First-principles data

| crystal | symmetry | theory | V/N [Å3/atom] |
|---|---|---|---|
| Ba2Cu3 | R-3m | HSE06 | 30 |